Zr3GeCN [P-3m1] was studied in DFT-r2SCAN, where its shortest Zr–C bond length equals 2.26 angstrom, its shortest Zr–N bond length equals 2.30 angstrom and its shortest Zr–Ge bond length equals 2.86 angstrom.
Within DFT-r2SCAN, SrY3Co [Pm-3m] is found to have a shortest Y–Co bond length of 2.71 angstrom and a shortest Sr–Y bond length of 3.83 angstrom.
Within r²SCAN+rVV10, triclinic KAg<sub>2</sub>IBr<sub>8</sub> [No. 2] is found to have a shortest Ag–Br bond length of 2.63 angstrom, a shortest I–Br bond length of 2.71 angstrom and a shortest K–Br bond length of 3.07 angstrom.
tetragonal CsRbCa<sub>2</sub>P<sub>2</sub> [No. 99] was studied in r²SCAN+rVV10, where its shortest Ca–P bond length equals 2.88 angstrom, its shortest Cs–P bond length equals 3.51 angstrom and its shortest Rb–P bond length equals 3.53 angstrom.
Within DFT-r2SCAN, tetragonal NbNi<sub>3</sub>Al<sub>2</sub> [No. 123] is found to have a shortest Ni–Al bond length of 2.44 angstrom and a shortest Nb–Ni bond length of 2.72 angstrom.
Within r²SCAN+U+rVV10, monoclinic RbAgMnCl<sub>6</sub> [No. 5] is found to have a shortest Mn–Cl bond length of 2.27 angstrom, a shortest Ag–Cl bond length of 2.43 angstrom and a shortest Rb–Cl bond length of 3.20 angstrom.
Sn3Te [P4/mmm] was studied in r²SCAN+rVV10, where its Sn–Sn nearest-neighbor distance equals 3.08 angstrom and its shortest Sn–Te bond length equals 3.08 angstrom.
Within r²SCAN+U, tetragonal HfVO<sub>4</sub> [No. 109] is found to have a shortest V–O bond length of 1.89 angstrom and a shortest Hf–O bond length of 2.04 angstrom.